Calculated properties

r2SCAN+rVV10 predicts that the reaction triazole → C2H2N3* + H* (by N-H scission, opening one of the surface's Si-O bonds; triazole = 1,2,4-triazole) on model SiOCH: methylated a-SiO2, 2.8 Si-CH3 nm⁻², 1.4 OH nm⁻² (1.45 nm² surface unit cell) (remark: one patch of a glass that a learned potential made; the slab may have a lower form) has a length of the new H-O bond in the product of 1.01 Å and a length of the new N-Si bond in the product of 1.81 Å.